1. D011 nickel trialuminide, substitutional gallium on the aluminum site (9-fold site), 8.33% Ga-doped: RPBE+SOC average DOS within approximately ±0.4 eV of the Fermi level 0.284 states/eV per atom
2. Pb4TeSSe2 (I4/mmm), (100) surface, 15.4 Å film: DFT (PBEsol) mean NN distance 2.923 Å, film thickness measured between the outermost atomic centers 12.73 Å, smallest interatomic separation 2.790 Å
3. gadolinium chloride (P63/m, #176), substitutional strontium on the gadolinium site, 16.7% Sr-doped: DFT (PBE) (remark: doubtful) total spin moment per cell 35.61 μ_B, maximum site-projected spin moment 6.779 μ_B
4. lead tin selenide (Pb4SnSe5) (I4/mmm, #139), (110)-oriented surface, 12.1 Å thick layer: DFT (PBEsol) mean NN distance 2.833 Å, film thickness measured between the outermost atomic centers 9.027 Å, smallest interatomic separation 2.727 Å
5. TiSiO4 (Pmn21), (100) surface, 4.2 Å film: DFT (PBE) calculated direct band gap 0.584 eV
6. gallium aluminum nitride (Ga5AlN6) (R3, #146): PET-OMat-S (machine-learned potential) Hill-averaged shear modulus GH 114.9 GPa, modulus of elasticity (Hill average) 281.7 GPa, second-order elastic constant C11 336.9 GPa, second-order elastic constant C12 105.9 GPa, second-order elastic constant C13 73.04 GPa, second-order elastic constant C33 366.5 GPa
7. NiSb2Te4 (R-3m, #166), 2D slab, 2 monolayers: rev-vdW-DF2 mean NN distance 2.858 Å, vertical height h between the lowest and highest atoms 24.00 Å, mean interlayer spacing ⟨d⟩ 13.41 Å
8. intermetallic LiAl3 (I4/mmm, #139), (100)-oriented surface, 8.1 Å thick layer: DFT (PBE) specific surface energy 0.90 J m-2
9. W2Mo2SeTe7 (Pm, #6): rev-vdW-DF2 average DOS within approximately ±0.4 eV of the Fermi level 0.319 states/eV per atom
10. InGa2Al2P5 (Imm2), (100) surface, 3.9 Å film: DFT (PBEsol) calculated band gap Eg 1.70 eV
11. intermetallic RuCoNiCu (I-4m2, #119), (100)-oriented surface, 7.1 Å thick layer: DFT (r2SCAN) vacuum work function 4.98 eV
12. wurtzite AlSb (P63mc), (11-20) surface, 6.5 Å film: HSE06@PBE ionization potential 5.40 eV; vs measured: AlSb (phase not stated): ionisation energy 5.22 eV (photothreshold)
13. Janus SnSSe: PET-OMat-S+D3(BJ) (machine-learned potential) formation energy from the elements -0.45 eV atom⁻¹
14. TaNb (Pm-3m): DFT (PBE) average DOS within approximately ±0.4 eV of the Fermi level 1.369 states/eV per atom, Hill-averaged shear modulus GH 49.90 GPa, modulus of elasticity (Hill average) 137.3 GPa, mixing enthalpy (reference states: Nb and Ta, both in space group Im-3m) -2.304 meV per atom, Hill-averaged Poisson ratio 0.375, polycrystalline longitudinal sound velocity 4.472 km s⁻¹
15. delta-hafnium nitride, (001)-oriented surface, 11.3 Å thick layer: revPBE average DOS within approximately ±0.2 eV of the Fermi level 0.292 states/eV per atom
16. Ga3Al2N5 (Cm), neutral Ga vacancy (site 1 of 3), 30-atom cell, from the pure elements: DFT (r2SCAN) (remark: doubtful: it includes the strain energy of another functional's geometry) E_f 7.37 eV
17. Ba2SrSn3O9 (P4/mmm), V substituting for Sn (site 1 of 2), 1 in 6: DFT (PBEsol) (remark: doubtful: the moment doesn't fit the electron count, so bands are partly filled on this k-mesh) total spin moment per cell 0.877 μ_B, maximum site-projected spin moment 0.824 μ_B
18. titanium tungsten nitride (TiWN) (P3m1, #156): DFT (PBEsol) lowest optical-branch frequency at the BZ center (negative for an imaginary mode) 179.1 cm-1
19. hexagonal WSi2 (P6422), (0001) surface, 4.4 Å film: DFT (PBE) mean NN distance 2.547 Å, film thickness measured between the outermost atomic centers 2.421 Å, smallest interatomic separation 2.547 Å
20. intermetallic Ag3Au3Sn2 (P-6m2, #187): DFT-LDA (remark: doubtful) average DOS within approximately ±0.4 eV of the Fermi level 0.269 states/eV per atom
21. rock-salt NaCl (Fm-3m), (110) surface, 8.0 Å film: DFT-LDA (remark: doubtful: it includes the strain energy of another functional's geometry) specific surface energy 0.41 J m-2; vs measured: NaCl (Fm-3m): surface energy 0.3 J/m² (in air, splitting)
22. rocksalt zinc oxide, (001)-oriented surface, 8.7 Å thick layer: rigid-ion Morse (force field) specific surface energy 1.01 J m-2
23. InScO3 (C2/m), (100) surface, 5.7 Å film: DFT (PBEsol) ionization potential 6.15 eV
24. SiGeO4 (C2221), (110) surface, 5.0 Å film: DFT (PBEsol) (remark: doubtful: the cells may differ in a second way, such as a distortion that only some of them made, so their differences needn't come from the stated change) EA 4.30 eV
25. Bi2Sb4Te9 (C2/m), sheet, 2 layers: PBE+D3(BJ) calculated band gap Eg 0.42 eV
26. WMoS3Se (P3m1), Fe substituting for Mo, 1 in 4: r2SCAN+D3(BJ) energy of substitution 3.24 eV
27. In2Ga4ScAlO12 (P1, #1): DFT (PBEsol) average nearest-neighbor distance around Sc (CN = 6) 2.118 Å
28. titanium vanadium tungsten oxide (TiV2WO10) (Pmn21, #31): r2SCAN+rVV10 formation energy from the elements -2.50 eV atom⁻¹
29. hafnium zirconium carbide (Hf2ZrC3) (P-3m1, #164): PET-OMAD-S (machine-learned potential) formation energy from the elements -0.98 eV atom⁻¹
30. indium gallium antimonide (InGaSb2) (P3m1, #156), (11-20)-oriented surface, 4.5 Å thick layer: PBE+D3(BJ) specific surface energy 0.49 J m-2
31. C40 VSi2 (P6222), (0001) surface, 8.4 Å film: DFT (PBEsol) average DOS within approximately ±0.2 eV of the Fermi level 0.670 states/eV per atom, spin polarisation near the Fermi level -5.11 %, maximum site-projected spin moment 0.834 μ_B
32. rubidium silver hafnium telluride (RbAgHfTe3) (P21/m, #11), (010)-oriented surface, 4.2 Å thick layer: DFT (PBEsol) ionization potential 5.23 eV